| Formula | Space group | Case | Theory | Remark | Result |
|---|---|---|---|---|---|
| CaNi2Ga2 | I4/mmm, No. 139 | neutral V_Ga, supercell size: 25 atoms, reference: pure elements | hybrid DFT (HSE06) | doubtful: it includes the strain energy of another functional's geometry | ΔEf 1.86 eV |
| Al2Se3 | Imm2, No. 44 | (110) face, film thickness 14.5 Å | BLYP | - | electron affinity (EA) 3.53 eV |
| Mg2ZnV2O8 | C2/m, No. 12 | - | DFT (LDA) | - | V/N 10.7 Å³ per atom |
| Cd2STe | Pmn21 | - | DFT (PBEsol) | - | V/N 29.0 Å³ per atom |
| BiSb3Se4Te2 | Cm, No. 8 | freestanding sheet, 2 monolayers | r²SCAN+D3(BJ) | doubtful | electron affinity (EA) 4.68 eV |
| Ruddlesden-Popper K3Ni2F7 | - | neutral V_F (site 1 of 3), cell size N_atoms = 24 | hybrid DFT (HSE06) | not the ground state | calculated largest Eg near the Fermi energy 2.738 eV; calculated HOMO-LUMO energy gap ΔEHL 1.540 eV; cell spin magnetic moment 7 μB; maximum local spin moment 1.806 μB |
| TiCoGe2 | P4/nmm, No. 129 | neutral V_Ti, cell size N_atoms = 32 | vdW-DF-cx | - | mean density of states in a window of roughly ±0.4 eV centred on EF 0.630 states/eV per atom |
| CeOsSi3 | I4mm, No. 107 | (100) face, film thickness 6.2 Å | hybrid DFT (HSE06) | doubtful: it includes the strain energy of another functional's geometry | surface formation energy 1.69 J m⁻² |